Calculated properties

* PbSi4C5 (R3m), ε_biax = -1.2% in the (0001) plane: DFT (PBE) unit cell dimension a 3.179 Å, cell length c 40.12 Å, density 5.385 g/cm^3, mean distance to the closest neighbouring atom 1.910 Å, shortest C–neighbor distance in the first coordination shell 1.833 Å, distance from carbon to the furthest atom in its first coordination sphere 1.940 Å
* Fe5Ni3 (Cmmm): DFT-LDA (remark: doubtful) cell volume per atom 10 A^3/atom
* MgCdZnO3 (P3m1): DFT (PBEsol) bulk modulus B_0 119 GPa
* Mg2CdZn2O5 (R3m): HSE06 hybrid DFT theoretical VBM–CBM gap 2.1 eV
* NbNiCo2 (P4/mmm), on the lattice of NbRhCo2: DFT (PBEsol) free-carrier plasma energy in the c direction 3.323 eV, directionally averaged resistivity–mean free path product 14.72 10⁻¹⁶ Ω m², resistivity–mean free path product in the basal plane 13.48 10⁻¹⁶ Ω m², product of resistivity and electron mean free path along the c direction 18.02 10⁻¹⁶ Ω m²
* Zn2SeTe (R3m): DFT (PBEsol) cell volume per atom 25 A^3/atom
* SnHfO4 (P-421m): DFT (PBEsol) (remark: doubtful: two programs disagree under PBEsol) bulk modulus B_0 208 GPa
* Sc2AlN3 (I4/mmm), ε_biax = +2.4% in the (110) plane: GW (G0W0 from PBE) theoretical VBM–CBM gap 1.4 eV